Task: estimate the HSE06 on r2SCAN geometries result for a Ga atom (with a share of the trapped electrons; neighbours O at 1.90, 1.93 and 1.94 Å; nearest metal Zn at 2.49 Å; 3.8 Å from the defect) at an O vacancy (charge 0; the missing O was bonded to 2 Ga and 1 Zn; nearest metals Ga at 2.3 Å, Zn at 2.7 Å, Ga at 3.1 Å, Ga at 3.2 Å and Zn at 3.5 Å) in amorphous InGaZnO$_{4}$ (remark: such values missed their lab check; a learned potential made the glass; includes a lasting rearrangement of the glass).
Answer: ⁷¹Ga NMR quadrupolar coupling parameter C_Q -25.8 MHz and η$_{Q}$ 0.21